Calculated properties

Calculations on the (101) LaYV₂O₈ surface (space group I4̄m2) (outermost layer Y, subsurface 2 O, from the bulk band edges) with hybrid DFT (HSE06) yield an ionization potential (IP) of 7.0 eV.
Calculations on the (001) ZnInGaTeSe₃ surface (space group P1) (outermost layer a half layer of Te, subsurface Se, from the bulk band edges) with r2SCAN+rVV10 yield an ionization potential (IP) of 6.1 eV.
With DFT (r2SCAN), we obtain for the (01-15) surface of Mg3ZnO4 (space group R-3m) (ending in half a plane of Zn over O, from the bulk band edges) an ionization potential (IP) of 5.3 eV.
Calculations on the (101̄1) Ba₃Gd₄O₉ surface (space group R32) (outermost layer O, subsurface BaO, from the bulk band edges) with DFT (r2SCAN) yield an ionization potential (IP) of 4.5 eV.
Calculations on the (101̄0) 14H-silicon carbide surface (outermost layer Si₂C₂ (out of Si₅C₅), subsurface Si₄C₄ (out of Si₅C₅) and Si₄C₄, from the bulk band edges) with DFT (r2SCAN) yield an ionization potential (IP) of 5.9 eV. In experiments on SiC (cubic, F-43m), the ionisation energy is 7 eV (photoemission threshold).
Calculations on the (10-10) surface of Y3MnAlS7 (space group P63) (ending in half a plane of Mn over S, from the bulk band edges) with DFT (r2SCAN) yield an ionization potential (IP) of 5.0 eV.
Calculations on the (100) YCuS₂ surface (space group Pnma) (outermost layer CuS, subsurface Y, from the bulk band edges) with DFT (r2SCAN) yield an ionization potential (IP) of 6.1 eV.
Calculations on the (110) MgZr₂O₅ surface (space group Cmcm) (outermost layer 2 O, subsurface O, from the bulk band edges) with DFT (r2SCAN) yield an ionization potential (IP) of 7.0 eV.
Calculations on the (101̄1) Rb₃W₂Cl₉ surface (space group P6₃/mmc) (outermost layer Cl, subsurface Rb, from the bulk band edges) with hybrid DFT (HSE06) yield an ionization potential (IP) of 5.3 eV.
Calculations on the (110) Ag₃Hf₂F₁₄ surface (space group P1̄) (outermost layer F, subsurface Ag, from the bulk band edges) with hybrid DFT (HSE06) yield an ionization potential (IP) of 9.3 eV.
With DFT (r2SCAN), we obtain for the (011̄5) Sr₄AgF₁₀ surface (space group R3̄m) (outermost layer 5 F, subsurface Sr₄Ag, from the bulk band edges) an ionization potential (IP) of 6.2 eV.
Calculations on the (100) surface of Cd2ZnSe3 (space group Imm2) (ending in Cd2ZnSe3 over Cd2ZnSe3, from the bulk band edges) with r2SCAN+rVV10 yield an ionization potential (IP) of 5.9 eV.
With DFT (r2SCAN), we obtain for the (011) ordered Sn₀.₂₅Ge₀.₇₅O₂ surface (space group Immm) (outermost layer 2 O, subsurface SnGe, from the bulk band edges) an ionization potential (IP) of 8.3 eV.
Calculations on the (111) surface of Ba2SrSnSe4 (space group P2/m) (ending in Ba2SrSnSe4 over Ba2SrSnSe4, from the bulk band edges) with hybrid DFT (HSE06) yield an ionization potential (IP) of 4.3 eV.
With hybrid DFT (HSE06), we obtain for the (111) CrPSe₃S surface (space group C2/m) (outermost layer Se, subsurface CrS, from the bulk band edges) an ionization potential (IP) of 5.9 eV.
With hybrid DFT (HSE06), we obtain for the (111) surface of K2(H6TeO6)(SeO4) (space group C2/c) (ending in KH2 over K, from the bulk band edges) an ionization potential (IP) of 7.6 eV.
Calculations on the (11-1) surface of K3SmAs2S8 (space group C2/c) (ending in K over half a plane of K and 3 S, from the bulk band edges) with hybrid DFT (HSE06) (remark: 4f levels left out) yield an ionization potential (IP) of 4.9 eV.
Calculations on the (20-1) surface of Ag2In2TeS3 (space group C2) (ending in Ag over S, from the bulk band edges) with hybrid DFT (HSE06) yield an ionization potential (IP) of 6.0 eV.
Calculations on the (112̄0) surface of neodymium perchlorate (Nd(ClO₄)₃) (space group P6₃/m) (outermost layer O, subsurface 2 O, a half layer of Cl₂O₂, 2 O, Cl, 2 O and Cl, from the bulk band edges) with hybrid DFT (HSE06) (remark: 4f levels left out) yield an ionization potential (IP) of 10.2 eV.
Calculations on the (001) surface of HoBi2O4Cl (space group P4/mmm) (ending in half a plane of Cl over Bi, from the bulk band edges) with hybrid DFT (HSE06) (remark: 4f levels left out) yield an ionization potential (IP) of 7.3 eV.
Calculations on the (100) surface of Sr3NF3 (space group Pm-3m) (ending in Sr2NF over SrF2, from the bulk band edges) with hybrid DFT (HSE06) yield an ionization potential (IP) of 2.6 eV.
With r2SCAN+U, we obtain for the (210) MgNiO₂ surface (space group P4/mmm) (outermost layer MgO, subsurface NiO, from the bulk band edges) an ionization potential (IP) of 5.0 eV.
With DFT (r2SCAN), we obtain for the (100) KMgPO₄·H₂O surface (space group Pmn2₁) (outermost layer O, subsurface H, from the bulk band edges) an ionization potential (IP) of 6.8 eV.
With r2SCAN+rVV10, we obtain for the (203̄) surface of bismuth diselenide (BiSe₂) (space group C2/m) (outermost layer Se, subsurface Se and Se, from the bulk band edges) an ionization potential (IP) of 5.8 eV.